First-principles data

With r²SCAN+rVV10, we obtain for the reaction O-H* + Mo(PhEt)2 → O-Mo(PhEt)(PhEt·H)* (Mo(PhEt)2 = bis(ethylbenzene)molybdenum) on amorphous Al2O3 with 7.2×10¹⁴ OH/cm² (slab cell with a surface area of 2.22 nm²) (remark: not checked against measurements; one patch of a glass that a learned potential made; other bonds change too; the slab has a lower form) an E(adsorbed products) − E(separated reactants), with the surface annealed of -1.07 eV.
Calculations on H_i in a-In-Ga-Zn-O (In:Ga:Zn = 3:1:1) (model 8 (168 atoms/cell), Fermi level at EC, reservoir ½H2) with HISS (remark: a learned potential made the glass; not checked against measurements; the trap may ionise in a larger cell) yield a formation energy at the energetically preferred site for a hydroxyl beside a pair of trapped electrons, net charge -1 of 0.08 eV.
Calculations on [Ni(C4H5O6)(H2O)4]⁺ in aqueous solution (octahedral, triplet, ligand bound by 1 alcohol OH and 1 carboxyl O, protonated at alcohol O, carboxyl O and coordinated alcohol O; ligand, in any protonation state: L-tartrate) with B3LYP-D4/C-PCM with 12 explicit outer waters yield a mean bond length from Ni to the ligand's alcohol OH of 2.070 Å, an average Ni–O bond distance for coordinated carboxy groups of 2.071 Å, a ⟨r(Ni–OH2)⟩ of 2.095 Å, a total number of HBs donated to the outer solvating waters of 9 and a count of accepted hydrogen bonds from outer-sphere water of 4.
Calculations on Fe on Ga's site in InGaZnO4 (P2/m) (Ga and Zn ordered in rows, charge +1, spin 2, about Cs symmetry, nucleus: O with 1 Fe at 1.89 Å, 1 Ga at 1.92 Å and 1 Zn at 2.02 Å, 1.89 Å from the atom with the most spin, mean of 2 alike) with hybrid DFT (HSE06) yield an isotropic hyperfine parameter a for ¹⁷O of -13.3 MHz, an axial component of the ¹⁷O hyperfine tensor, (A∥ − A_iso)/2 of -1.67 MHz, a ¹⁷O nuclear quadrupole coupling e²Qq/h of 5.08 MHz, an asymmetry of the EFG tensor of 0.49, an integrated spin magnetization in the atom's Voronoi volume of 0.129 electrons and a s-projected spin magnetization within the atom's PAW sphere of 0.006 electrons.
With transition-state theory on ωB97M-V//r²SCAN+rVV10, we obtain for the reaction O-H* + HfCp(OMe)3 → O-Hf(OMe)3* + CpH (HfCp(OMe)3 = (cyclopentadienyl)trimethoxohafnium) on hydroxylated (-111) surface of monoclinic ZrO2, with 4.5 bridging OH groups per nm² (1.33 nm² supercell, gas pressure 10 Pa) (remark: r2SCAN+rVV10 missed its lab check on sticking probabilities; includes a rearrangement of the surface) a log10 of the site-normalised net rate (s⁻¹) at 150 °C, parallel reactions not considered of 2.5, a log10 of the site-normalised net rate (s⁻¹) at 250 °C, parallel reactions not considered of 4.0, a log10 of the site-normalised net rate (s⁻¹) at 350 °C, parallel reactions not considered of 4.1 and a log10 of the site-normalised net rate (s⁻¹) at 450 °C, parallel reactions not considered of 4.0.
Calculations on an interstitial H atom in tetragonal rutile stannic oxide (charge state +1, free-carrier scattering neglected, directionally averaged) with PBEsol (partly with r²SCAN force constants) + T-matrix and Boltzmann transport (remark: the same calculation in r2SCAN missed its lab check on dopants that give free carriers; the defect's scattering is probably a little low) yield a lattice thermal conductivity κL (300 K, 1e17 defects/cm³) of 38.4 W/mK, a kL (300 K, defect conc. 1e18 cm⁻³) of 38.3 W/mK, a lattice thermal conductivity at 300 K for a defect concentration of 1 × 10¹⁹ cm⁻³ of 37.8 W/mK, a lattice thermal conductivity (LTC) with 1 × 10^20 defects/cm^3 at T = 300 K of 33.8 W/mK and a phonon thermal conductivity at 300 K and a defect density of 1 × 10²¹ cm⁻³ of 20.4 W/mK.
With r²SCAN-D4/SMD//B3LYP-D4, we obtain for the aqueous cleavage of the Si-O bond of SiF-O at a corner of the cage Si4O6, whose other corners bear H (a cluster model of SiO2) by HF with H3O⁺ (reactants plus 3 explicit H2O, preformed etchant complex conc. 1 M, associative mechanism) (remark: this method missed its lab check) a ΔG of the reactant complex vs. separated reactants (25 °C) of 37.0 kJ/mol, a free energy of TS1 (Si–F formation with H transfer) relative to the isolated reactants at 25 °C of 43.2 kJ/mol, a ΔG(INT) vs. separated reactants (adduct, 25 °C) of 23.9 kJ/mol and a free energy of the product complex with respect to the isolated reactants at 25 °C of -55.5 kJ/mol.
With DFT (LDA), we obtain for perovskite LaAlO3 ((110) film at +2% biaxial strain, space group C2/c) (remark: not checked against measurements) an energy cost of straining the stress-free cell of 52.1 meV per formula unit and an avg. in-plane stress (tensile +, compressive −) of 8.0 GPa.
Calculations on an O atom (bonded to 2 In and 2 Zn at 2.06 to 2.37 Å) in a-InGaZnO (In:Ga:Zn = 2:1:3) (non-defective cell, melt-quench realization 2) with LAK on r²SCAN geometries (remark: such values missed their lab check; a learned potential made the glass) yield a C_Q (e²qQ/h) of ¹⁷O of 2.41 MHz.
Calculations on Na interstitial migration in bixbyite indium sesquioxide (path: the lowest for long-range travel, charge +1) with DFT (r2SCAN) (remark: a rival form or path lies close; not checked against measurements) yield a migration volume ΔVm = ∂Em/∂P of 5.6 Å3, a rate of change of the diffusion barrier with equibiaxial tensile strain in the (001) plane, lowest value over orientations of -90 meV/%, a dE_m/dε for in-plane biaxial strain, (001) plane (ε > 0 in tension, max. over orientations) of -13 meV/%, a min. dE_m/dε over orientations (uniaxial stress ∥ [110], tensile ε > 0) of -91 meV/% and a maximum strain derivative of the migration barrier over orientations, uniaxial stress along [110] (tensile strain positive) of 43 meV/%.
Calculations on scandium digermanide (ScGe2) (Cmcm, No. 63) ((011) surface orientation, [100] transport direction, no grain boundaries, purely diffuse surface scattering) with r²SCAN + a Boltzmann size-effect model (remark: not checked against measurements; its bulk resistivity comes from a calculation that missed its lab check) yield a thin-film resistivity at 295 K and 5 nm thickness of 38.8 μΩ cm, a thin-film resistivity at 295 K and 10 nm thickness of 28.9 μΩ cm and a thin-film resistivity at 295 K and 20 nm thickness of 23.8 μΩ cm.
With rev-vdW-DF2, we obtain for the surface reaction N2H4(ads) → 2 NH2(ads) on Mo(110) with 2.3 preadsorbed Cp ligands per nm² (lateral cell area: 1.75 nm²) a TS bond distance of the cleaving N–N bond of 1.73 Å, a modulus of the imaginary harmonic frequency of the transition structure on a rigid slab of 598 cm-1, a net Bader charge on the adsorbate in the activated complex of -0.23 e and a change in forward activation energy on including zero-point energy of -0.09 eV.
Calculations on an In atom (with a share of the trapped electrons; neighbours O at 2.06, 2.25 and 2.33 Å; nearest metal In at 2.88 Å; 3.65 Å from the defect) at interstitial H (charge -1; as a hydroxyl; nearest metals Zn at 2.4 Å, Zn at 2.5 Å, In at 2.7 Å, Zn at 2.9 Å and Zn at 3.3 Å) in a-InGaZnO (In:Ga:Zn = 5:1:6) with HSE06 ΔSCF on r²SCAN geometries (remark: not checked against measurements; a learned potential made the glass; it may ionize in a larger cell; metals trap two of the electrons, and in HSE06 such forms are almost never as stable as charge +1; without the cell's charged background, about 0.2 eV higher per unit of positive charge) yield an In 3d chemical shift in binding energy, referenced to the average of all In sites in the defect-free film of -0.46 eV.
Calculations on antipolar orthorhombic Hf0.5Zr0.5O2 (space group Pbca) in which gadolinium and gallium substitute for 3.12% and 3.12% of the cations, respectively, and 1.56% of the oxygen sites are left empty to compensate (unstressed, disorder represented by a single Hf15Zr15GdGaO63 quasirandom cell) with DFT-PBEsol (remark: not checked against measurements) yield a pseudocubic lattice parameter, shortest axis of 5.016 Å, an intermediate pseudo-cubic cell parameter of 5.074 Å and a length of the longest pseudocubic cell edge of 5.230 Å.
Calculations on a vacancy of O at the 180° domain wall on (010) in polar orthorhombic (Pca21) HfO2 (with the tetragonal pattern reversed and the polar layers in register, which is locally Pbca, charge +2, defect at (0.25, 0.75, 0.25) of the non-polar parent's cell, 3-fold O site, one defect per 53 Å² of wall) with LDA on r²SCAN+rVV10 geometries (remark: not checked against measurements; uncorrected for its images' field, which can attract the wall) yield a defect binding energy at the domain wall, where positive values favour binding of -0.003 eV and a magnitude of the energy change of the defect from one domain to the other of 0.001 eV.
With DFT-PBEsol, we obtain for rutile TiO2 with 2 Ce for Ti in 8 formula units (one quasi-random cell, stress-free, space group P1, the ideal rutile cell's axes a ≤ b) (remark: not checked against measurements; the rutile cell is partly reconstructed; the cell is polar, so this may be a frozen ferroelectric's response; undoped rutile TiO2 comes out much too soft; includes local shifts around the defects) an ionic polarization P_ion (nominal charges) of 6.2 μC cm⁻².
Calculations on amorphous indium zinc oxide with an atomic In:Zn ratio of 1:1 (non-defective cell, melt-quench realization 1) with r²SCAN ΔSCF (remark: such values missed their lab check; a learned potential made the glass) yield a change in the site-averaged binding-energy spacing ΔEB(O 1s − In 3d) on going from crystalline In2O3 to the sample of 0.03 eV and a change in the site-averaged binding-energy spacing ΔEB(O 1s − Zn 2p) on going from crystalline ZnO to the sample of -0.56 eV.
With hybrid DFT (HSE06), we obtain for polar orthorhombic (Pca21) HfO2 with Sn on 6.25% of the cation sites (unstressed, disorder represented by a single Hf30Sn2O64 quasirandom cell) a direction-averaged clamped-strain static permittivity of 21.1, an εa at fixed strain (static, long axis) of 18.1, a constant-strain static dielectric constant, b-axis component of 22.6 and a static dielectric constant along the polar c axis at fixed strain of 22.6.
With a collision-limit estimate on ωB97M(2)//PBE0-D3(BJ), we obtain for the gas-phase reaction HfCl3(OMe) → HfCl3 + OMe (remark: not checked against measurements) an upper bound on log10(k∞/s⁻¹) at 200 °C of -38.3, an upper bound on log10(k∞/s⁻¹) at 300 °C of -28.4 and an upper bound on log10(k∞/s⁻¹) at 400 °C of -21.4.
Calculations on LaIrSi3 (I4mm, No. 107) (r2SCAN lattice parameters and atomic positions) with hybrid DFT (HSE06) yield a product of bulk resistivity and electron mean free path for current along a, with constant mean free path of 20.3 ×10⁻¹⁶ Ω m², a product of bulk resistivity and electron mean free path for current along c, with constant mean free path of 19.2 ×10⁻¹⁶ Ω m² and a ρ·λ (constant-MFP model, with ρ taken as 3/Tr σ) of 19.9 ×10⁻¹⁶ Ω m².
With ωB97M-V//ωB97X-D3(BJ), we obtain for the gas-phase dissociative electron attachment e⁻ + GeH2(iPr) → GeH2 + iPr⁻ (remark: not checked against measurements) a thermodynamic threshold energy at 0 K of 2.08 eV.
Calculations on an interstitial H atom in 4H-carborundum (4H phase, 0 charge state, spin-1/2 state, near-C_3v geometry) with r²SCAN on HSE06 geometries (remark: this charge is never the stable one) yield a sum of C atomic spin populations of 0.36 electrons, a sum of H atomic spin populations of 0.47 electrons and a sum of Si atomic spin populations of 0.17 electrons.
Calculations on the reaction Al* + 3 F* + 2 PMe3(g) → Al vacancy + AlF3(PMe3)2(g) at a top Al atom (originally bonded to 4 F and 2 O) on a-AlOF (1.39 nm² supercell with the surface rebuilt) with RPBE//r²SCAN+rVV10 (remark: not checked against measurements; one site of one small amorphous model) yield an overall reaction energy per removed atom of 1.44 eV.
With r²SCAN+rVV10 on rev-vdW-DF2 geometries, we obtain for one Bi atom on substrate-free monolayer 1H-TaS2 with an isolated O_S point defect in the top S sublayer (remark: this method missed its lab check; noisy, as this method makes the sheet falsely magnetic; a site away from the opening is lower) an E_bind at the most favourable binding site, free-atom reference, positive when bound of 1.75 eV and an energy of the lowest-energy site referenced to the adatom on the pristine sheet of -0.12 eV.
Calculations on Co adatom on a free-standing InSe monolayer containing a single top-layer Se vacancy with RPBE on r²SCAN+rVV10 geometries (remark: not checked against measurements; from below, a trap on the path costs more to leave) yield a through-layer migration barrier for an atom landing on the upper face, relative to its landing site of 0.80 eV and an out-of-plane diffusion barrier across the sheet from the bottom side, from the landing site of 0.43 eV.
With r²SCAN-D4/SMD//B3LYP-D4 with no outer waters and a literature proton hydration energy, we obtain for the acid dissociation [Pd(OH)4(H2O)2] ⇌ [Pd(OH)5(H2O)]⁻ + H⁺ in water (remark: the same calculation in ωB97M-V/SMD missed its lab check; the method's mean absolute error on like measurements is 4.0 log units) a dissociation constant (pKa, 25 °C) of 5.7.
Calculations on the isolated neutral Cl–Mo diatomic system (lowest-energy state found, separate α and β spatial orbitals) with scalar-relativistic MP2 (remark: unlike r2SCAN's) yield a number of unpaired electrons (nα − nβ) at r = 0.4 Å of 1, a number of unpaired electrons (nα − nβ) at r = 0.45 Å of 1, a number of unpaired electrons (nα − nβ) at r = 0.9 Å of 1, a number of unpaired electrons (nα − nβ) at r = 1.4 Å of 1 and a number of unpaired electrons (nα − nβ) at r = 1.5 Å of 3.
With RPBE//rev-vdW-DF2, we obtain for the loss of one H atom from adsorbed CH3CH(CH)NC(CH3)O to the Co(0001) surface, leaving CH3CH(C)NC(CH3)O* and H* (remark: not checked against measurements) a reaction energy relative to isolated adsorbed species, without coadsorbate interactions of -0.10 eV.
With PBE0-D3(BJ)/SMD//B3LYP-D4 with no outer waters, we obtain for the aqueous equilibrium [Ru(H2O)6]³⁺ + F⁻ ⇌ [RuF(H2O)5]²⁺ + H2O (remark: the same calculation in ωB97M-V/SMD missed its lab check; the method's mean absolute error on like measurements is 8.8 log units) a decadic logarithm of the complexation constant at 25 °C of 21.7.
Calculations on Si-doped Cu Σ5 (310)[001] symmetric tilt grain boundary (fcc) (0.81 nm² per solute atom) with DFT (r2SCAN) (remark: this method missed its lab check) yield an impurity segregation energy from substitutional solution in bulk copper, energetically most favourable site (negative if bound) of -0.35 eV.
Calculations on the gas-phase dissociative electron attachment e⁻ + 4-ClC6H4NH2 → C6H4Cl (SMILES Clc1cc[c]cc1) + NH2⁻ (parent molecule: 4-chloroaniline) with CCSD(T)//ωB97X-D3(BJ) (remark: not checked against measurements) yield a thermodynamic threshold energy at 0 K of 3.70 eV.
With rev-vdW-DF2, we obtain for atomic P on the Si-terminated WSi2(112) surface (tetragonal phase) (remark: the surface itself rearranges) a closest P(ads)–Si(surf) contact of 2.20 Å and a closest P(ads)–W(surf) contact of 2.60 Å.